RhAuZn2 (I4/mmm, no. 139)
functional: r2SCAN meta-GGA
DOS at E_F: 0.22 per eV per atom